orthorhombic PbCaSr(100) slab (Pnma, No. 62)
functional: band alignment in G0W0 (on r2SCAN's bands)
remark: about 0.8 eV less on a face of like energy
CBO vs Si (G0W0, most stable face): 2.61 eV